GGA-PBEsol gives ordered SnSb0.5As0.5 (P4/mmm) (remark: doubtful: the cell and its end members may not have kept one structure) a ΔE_mix vs. Fm-3m SnAs and Fm-3m SnSb of 40.11 meV/atom.